Calculated properties

With HSE, we obtain for the (001) surface of ScTi3 in Pmmn (15.7 Å film) a density of states within about 0.2 eV of the Fermi level of 0.789 states/eV per atom.
Calculations on a (110) film of BaPdGa (about 10 Å thick (on the ordered crystal's own axes), with Sr for the outermost Ba) with HSE yield a density of states within about 0.2 eV of the Fermi level of 0.515 states/eV per atom.
With optB86b-vdW, we obtain for the Al (110) surface in I4/mmm, No. 139 (4.0 Å thick) (remark: doubtful) a density of states within about 0.2 eV of the Fermi level of 0.549 states/eV per atom.
With AM05, we obtain for the Fe$_{2}$Co$_{2}$Ni (11$\bar{2}$0) surface in R3m, No. 160 (3.7 Å thick) a density of states within about 0.2 eV of the Fermi level of 1.323 states/eV per atom, a spin polarisation near the Fermi level of -68.81 % and a largest spin moment on one atom of 3.016 μB.
With r²SCAN, we obtain for the Co$_{2}$CuAl$_{4}$ (101) surface in I4/mmm, No. 139 (11.0 Å thick) a density of states within about 0.2 eV of the Fermi level of 0.587 states/eV per atom, a spin polarisation near the Fermi level of -28.02 % and a largest spin moment on one atom of 1.804 μB.
With WC, we obtain for the MoIr$_{2}$Al (110) surface in P4/mmm, No. 123 (6.0 Å thick) a density of states within about 0.2 eV of the Fermi level of 0.961 states/eV per atom.
Calculations on a (001) film of Ca4PtAu (about 11 Å thick (on the ordered crystal's own axes)) with r²SCAN yield a density of states within about 0.2 eV of the Fermi level of 0.623 states/eV per atom.
Calculations on the Ag$_{4}$SnSe$_{5}$ (001) surface in I4/m, No. 87 (8.2 Å thick) with HSE yield a density of states within about 0.2 eV of the Fermi level of 0.467 states/eV per atom.
Calculations on the CuSn$_{2}$ (001) surface in Pnma, No. 62 (11.7 Å thick) with DFT-LDA (remark: doubtful) yield a density of states within about 0.2 eV of the Fermi level of 0.483 states/eV per atom.
With GGA-PBEsol, we obtain for YbCuSb$_{2}$ in P4/nmm, No. 129 a density of states within about 0.2 eV of the Fermi level of 0.861 states/eV per atom.
Calculations on the Sn$_{4}$SbP$_{2}$ (10$\bar{1}$1) surface in R$\bar{3}$m, No. 166 (10.5 Å thick) with WC yield a density of states within about 0.2 eV of the Fermi level of 0.411 states/eV per atom.
With DFT-LDA, we obtain for a sheet of LiC12 in P6/mmm (2 layers) a density of states within about 0.2 eV of the Fermi level of 0.139 states/eV per atom.
With WC, we obtain for the Pd$_{2}$NiF$_{8}$ (100) surface in C2/m, No. 12 (8.9 Å thick) (remark: not the ground state) a density of states within about 0.2 eV of the Fermi level of 0.555 states/eV per atom and a largest spin moment on one atom of 0.986 μB.
Calculations on the V$_{4}$Ni$_{2}$P$_{3}$ (010) surface in Amm2, No. 38 (15.7 Å thick) with r²SCAN yield a density of states within about 0.2 eV of the Fermi level of 0.740 states/eV per atom.
With r²SCAN, we obtain for the (010) surface of In3B2PAs4 in Imm2 (7.6 Å film) a density of states within about 0.2 eV of the Fermi level of 0.132 states/eV per atom.
With r²SCAN, we obtain for the Ru$_{2}$IrSi$_{3}$ (101) surface in P4/mmm, No. 123 (11.2 Å thick) a density of states within about 0.2 eV of the Fermi level of 0.256 states/eV per atom.
With GGA-PBEsol, we obtain for the La$_{3}$W$_{2}$N$_{6}$ (101) surface in I4/mmm, No. 139 (3.9 Å thick) a density of states within about 0.2 eV of the Fermi level of 0.502 states/eV per atom.
Calculations on Ta2Mo3 in R-3m with HSE yield a density of states within about 0.2 eV of the Fermi level of 0.371 states/eV per atom.
Calculations on Rh$_{4}$Ni$_{3}$Ge in I4/mmm, No. 139 with vdW-DF-C09 yield a density of states within about 0.2 eV of the Fermi level of 1.400 states/eV per atom, a spin polarisation near the Fermi level of -3.59 % and a largest spin moment on one atom of 0.339 μB.
With HSE, we obtain for the Y$_{4}$ZnC$_{2}$Bi (11$\bar{2}$0) surface in P$\bar{6}$m2, No. 187 (7.2 Å thick) a density of states within about 0.2 eV of the Fermi level of 0.262 states/eV per atom.
With r²SCAN, we obtain for the (100) surface of WMo10 in C2/m (4.8 Å film) a density of states within about 0.2 eV of the Fermi level of 0.971 states/eV per atom.
Calculations on the Ag$_{2}$Te$_{2}$Se (100) surface in C2/m, No. 12 (13.8 Å thick) with GGA-PBEsol yield a density of states within about 0.2 eV of the Fermi level of 0.444 states/eV per atom.
With DFT-LDA, we obtain for the Hf$_{6}$GaBi$_{2}$ (10$\bar{1}$0) surface in P$\bar{6}$2m, No. 189 (19.7 Å thick) a density of states within about 0.2 eV of the Fermi level of 0.737 states/eV per atom.
Calculations on the (101) surface of Ti2Ni in I4/mmm (14.2 Å film) with GGA-PBEsol yield a density of states within about 0.2 eV of the Fermi level of 0.972 states/eV per atom.
Calculations on the LuPb$_{2}$ (110) surface in I4/mmm, No. 139 (10.9 Å thick) with r²SCAN+SOC yield a density of states within about 0.2 eV of the Fermi level of 0.876 states/eV per atom.
With optB86b-vdW, we obtain for the CdSn$_{4}$Te$_{5}$ (100) surface in I4/m, No. 87 (19.7 Å thick) a density of states within about 0.2 eV of the Fermi level of 0.121 states/eV per atom.
Calculations on the MoPt$_{3}$Ni$_{3}$ (0001) surface in P6$_{3}$/m, No. 176 (10.7 Å thick) with vdW-DF2 yield a density of states within about 0.2 eV of the Fermi level of 0.947 states/eV per atom.
Calculations on the BaIr (10$\bar{1}$0) surface in P6$_{3}$/mmc, No. 194 (11.3 Å thick) with HSE yield a density of states within about 0.2 eV of the Fermi level of 0.656 states/eV per atom.
With optB86b-vdW+SOC, we obtain for a (111) surface slab of Ti$_{3}$Ga (film thickness ~9 Å) a density of states within about 0.2 eV of the Fermi level of 1.528 states/eV per atom.
Calculations on BaAgF6 in C2/m with HSE yield a density of states within about 0.2 eV of the Fermi level of 0.263 states/eV per atom.
Calculations on the (001) surface of CaIrInGa2Al in Pmma (7.1 Å film) with optB88-vdW yield a density of states within about 0.2 eV of the Fermi level of 0.803 states/eV per atom.
Calculations on the epsilon1-Cu$_{3}$Ge (100) surface (6.2 Å thick) with r²SCAN yield a density of states within about 0.2 eV of the Fermi level of 0.383 states/eV per atom.